DFT results

SiF(CH3)2(ads) → SiFCH3(ads) + CH3(ads) on Ru(0001); rev-vdW-DF2 (remark: this method missed its lab check); barrier height from the adsorbed reactant to the transition state: 0.20 eV
*MoCl4 → *MoCl3 + *Cl on NH*-precovered Mo(110), 7.1 NH* nm⁻², surface cell area 1.12 nm²; rev-vdW-DF2 (remark: this method missed its lab check on clean surfaces' barriers; the layer rearranges into a higher form than its reference, and a lower one may exist; it may split as it lands; the layer has a lower arrangement that the search missed; the barrier may be far too high, as the path may not begin at the reactant's lowest pose; the search may have missed a lower arrangement of the layer); barrier height from the adsorbed reactant to the transition state: 0.39 eV